Sc2Cu5Al5 [Pmmm, orthorhombic], gap: HSE06 by r²SCAN, with independent particles → layer thickness d (OD = 3, λ = 193 nm) 54 nm, n (film, λ = 193 nm) 0.93, extinction coefficient k of the film at 193 nm 2.10
TiNb2C3 [C2/m], gap: HSE06 by r²SCAN, with independent particles → layer thickness d (OD = 3, λ = 193 nm) 42 nm, n (film, λ = 193 nm) 2.07, extinction coefficient k of the film at 193 nm 2.48
La2Ru2Si2C [C2/m], gap: HSE06 by PBEsol, with independent particles → layer thickness d (OD = 3, λ = 193 nm) 52 nm, n (film, λ = 193 nm) 1.75, extinction coefficient k of the film at 193 nm 2.07
ScPtIn [P-62m, hexagonal], gap: HSE06 by r²SCAN, with independent particles → layer thickness d (OD = 3, λ = 193 nm) 54 nm, n (film, λ = 193 nm) 1.30, extinction coefficient k of the film at 193 nm 2.03